DFT results

Crystal, Space group, Case, Theory, Remark, Surface energy [J/m²]
CaCu5-type Co5Y(30-31) surface, -, -, r2SCAN meta-GGA, -, 2.03
Ta4N5(130) surface, No. 87, -, DFT (PBEsol), -, 1.65
Sn3PdBa(100) surface, No. 107, -, r2SCAN meta-GGA, -, 0.62
AlAgSeS(010) surface, No. 9, -, r²SCAN+rVV10, -, 0.60
Zr2As3Se(001) surface, No. 99, -, DFT (PBEsol), -, 0.68
Ga3Zn2Mg3(111) surface, No. 47, -, r2SCAN meta-GGA, -, 0.67
EuNa2GeS4(110) surface, No. 121, -, r2SCAN meta-GGA, may be polar, 0.65
Sc3BiTe2(103) surface, No. 71, -, r²SCAN+rVV10, -, 0.54
Cd2HgTe3(010) surface, No. 36, -, r2SCAN meta-GGA, -, 0.19
RhFeLa2Si2(001) surface, No. 115, -, r2SCAN meta-GGA, -, 0.45
Cr3Mo(100) surface, No. 63, spin polarization neglected, DFT-LDA, -, 3.77
PdTe5(001) surface, No. 10, -, r2SCAN meta-GGA, -, 0.11
AlTa3C(023) surface, No. 63, -, r2SCAN meta-GGA, -, 2.87
InNi2Sc6(100) surface, No. 71, spin polarization neglected, r2SCAN meta-GGA, -, 1.39
Zr4HfN(21-1) surface, No. 15, -, r2SCAN meta-GGA, -, 2.01
WHf(310) surface, No. 221, -, r2SCAN meta-GGA, -, 2.29